First-principles data

DFT-PBEsol run on Co₂NiRu₅Ge₂Si₆ (#1) finished: density of states within about 0.4 eV of the Fermi energy = 0.564 states/eV per atom, mixing enthalpy with respect to R3 CoNi₃GeSi₃ and R3 CoRu₃GeSi₃ = -18.48 meV per atom
DFT-HSE06 run on YSc₃Cu₄ (#123), neutral vacant Sc site (site 3 of 3), 32 atoms per supercell finished: density of states within about 0.4 eV of the Fermi energy = 0.626 states/eV per atom
DFT-PBEsol run on NbW (#129), neutral vacant Nb site, 32 atoms per supercell finished: density of states within about 0.4 eV of the Fermi energy = 0.714 states/eV per atom
DFT-HSE06 run on ZrNi₄Ga (#216), Pb-on-Ga substitution, 1/4 substitution finished: density of states within about 0.4 eV of the Fermi energy = 0.595 states/eV per atom
DFT-HSE06 run on CoNi₂CuAl₄ (#166), Fe-on-Ni substitution, 1/8 substitution finished: density of states within about 0.4 eV of the Fermi energy = 0.244 states/eV per atom
vdW-DF-cx run on Zr₅Se₅O₃ (#8) finished: density of states within about 0.4 eV of the Fermi energy = 0.317 states/eV per atom
DFT-HSE06 run on Ba3Cu4P4 (P-3m1), neutral P vacancy (4-fold site), 33-atom cell finished: density of states within about 0.4 eV of the Fermi energy = 0.178 states/eV per atom
revTPSS run on Ti₄GeC₂Bi (#187), neutral Ti on the Bi site, 32 atoms per supercell finished: density of states within about 0.4 eV of the Fermi energy = 0.606 states/eV per atom